Simulation summary

180° domain wall on (010) in polar orthorhombic (Pca21) Hf₀.₉₄₄La₀.₀₂₈Ta₀.₀₂₈O₂, tetragonal mode unchanged in sign across the wall, no offset between polar layers, one random occupation of a 216-site cell by PBEsol on r2SCAN+rVV10 geometries (remark: not checked against measurements; a layer may have turned towards the monoclinic phase) => domain wall energy 399 mJ/m²